Calculated properties

Formula, Case, Theory, Remark, Result
formation of [ReO3F(OH)]⁻ from aqueous [ReO3F(H2O)2] with release of H2O and H⁺, -, ωB97M-V/C-PCM//B3LYP-D4 with no outer waters and a literature proton hydration energy, the same calculation in ωB97M-V/SMD missed its lab check, pKa at 25 °C -2.8
solution equilibrium C2H7NO ⇄ C2H6NO⁻ + H⁺ (solvent: water), "ligand, in any protonation state: ethanolamine", ωB97M-V/SMD//B3LYP-D4 with 12 explicit outer waters, the method's mean absolute error on like measurements is 1.1 log units, pKa at 25 °C 13.8; standard Gibbs energy of reaction at 25 °C 78.9 kJ/mol
aqueous equilibrium [LaF5]²⁻ + H2O ⇌ [LaF5(OH)]³⁻ + H⁺, -, PBE0-D3(BJ)/SMD//B3LYP-D4 with no outer waters and a literature proton hydration energy, the same calculation in ωB97M-V/SMD missed its lab check; the method's mean absolute error on like measurements is 4.1 log units, pKa at 25 °C 23.4
formation of neutral [VOF2(OH)(H2O)2] and H⁺ from the [VOF2(H2O)3]⁺ cation in water, -, ωB97M-V/C-PCM//B3LYP-D4 with no outer waters and a literature proton hydration energy, the same calculation in ωB97M-V/SMD missed its lab check, pKa at 25 °C -16.6
acid dissociation [Te(OH)6] ⇌ [TeO(OH)5]⁻ + H⁺ in water, -, ωB97M-V/SMD//B3LYP-D4 with no outer waters and a literature proton hydration energy, this method missed its lab check; the method's mean absolute error on like measurements is 4.1 log units, pKa at 25 °C 7.5; standard Gibbs energy of reaction at 25 °C 42.7 kJ/mol
[Ru(C2H4NO2)(H2O)4]2+ = [Ru(C2H4NO2)(OH)(H2O)3]+ + H+ (aqueous), "ligand, in any protonation state: glycinate", ωB97M-V/SMD//B3LYP-D4 with no outer waters and a literature proton hydration energy, this method missed its lab check; the method's mean absolute error on like measurements is 4.1 log units, pKa at 25 °C -3.4; standard Gibbs energy of reaction at 25 °C -19.4 kJ/mol
[Ga(H3SiO4)(H2O)5]2+ = [Ga(H3SiO4)(OH)(H2O)4]+ + H+ (aqueous), "ligand, in any protonation state: silicate", ωB97M-V/SMD//B3LYP-D4 with no outer waters and a literature proton hydration energy, this method missed its lab check; the method's mean absolute error on like measurements is 4.1 log units, pKa at 25 °C -2.5; standard Gibbs energy of reaction at 25 °C -14.5 kJ/mol
loss of H⁺ and H2O from [Ga(OH)2(H2O)4]⁺ to give [Ga(OH)3(H2O)2] in water, -, ωB97M-V/SMD//B3LYP-D4 with no outer waters and a literature proton hydration energy, this method missed its lab check; the method's mean absolute error on like measurements is 4.1 log units, pKa at 25 °C -0.5; standard Gibbs energy of reaction at 25 °C -2.6 kJ/mol